First-principles data

wurtzite AlSb | GGA-PBEsol | K_0 54 GPa [measured: AlSb (phase not stated): bulk modulus = 59.3 GPa (298 K, cubic, from single-crystal elastic constants)]